Formula & Symmetry & Theory & Remark & ΔEf [eV/atom] \\
\hline
ScSb2Se4Br & C2/m & optB88-vdW & doubtful: it includes the strain energy of another functional's geometry & -0.85 \\
Cd2Ni3Si & R-3m & DFT-r2SCAN & - & -0.21 \\
TlGa3Al2N6 & P3m1 & DFT-r2SCAN & - & -0.64 \\
SrH4O2BrCl & Cm & DFT (LDA) & - & -1.69 \\
Zr2ScAl9 & P-3m1 & DFT-PBEsol & - & -0.48 \\
ordered Mg0.25Zn0.75Te & Amm2 & r²SCAN+SOC & - & -0.66 \\
Cd3ZnS4 & R3m & PET-MAD-S 1.6+D3(BJ) (machine-learned potential) & - & -0.88 \\
NiLi7 & Fm-3m & SCAN & doubtful: it includes the strain energy of another functional's geometry & 0.11 \\
Nb5Sn & Cmmm & r²SCAN+D3(BJ) & - & -0.14 \\
Ba2ScZrO6 & Fm-3m & SevenNet-l3i5 (machine-learned potential) & - & -3.03 \\
MgZnCd2Te2Se2 & Cm & DFT-PBEsol & - & -0.59 \\
ScZrRuAu & P4mm & DFT-PBEsol & - & -0.65 \\
Hf3Au & Pm-3n & RPA@r²SCAN & - & -0.23 \\
TiHg2Cu3 & P-3m1 & DFT-PBEsol & - & 0.05 \\
Sc3AlC & P63/mmc & MACE-MPA-0 (machine-learned potential) & - & -0.51 \\
Ba2LaNbO6 & R-3 & DFT-r2SCAN & - & -3.30 \\
Cs2SeF2Br4 & I4/mmm & DFT-PBEsol & - & -1.49 \\
ordered Cd0.4Zn0.6O & I-4m2 & DFT-PBEsol & - & -1.26 \\
Ag2S3 & Fdd2 & PET-OMat-S (machine-learned potential) & doubtful: it relaxed to a cell whose proportions differ from the given one's by over 8% & 0.02 \\
FrRbAg2TeSe & C2/m & PET-MAD-S 1.6+D3(BJ) (machine-learned potential) & - & -0.74 \\
In3RhGa2 & Immm & r²SCAN+rVV10 & - & -0.17 \\
YLuInF7 & Amm2 & SevenNet-0 (machine-learned potential) & - & -3.62 \\
CaCuIn5 & P4/mmm & DFT-HSE06 & doubtful: it includes the strain energy of another functional's geometry & -0.21 \\
Ca2AsH & P-3m1 & DFT-r2SCAN & - & -0.80 \\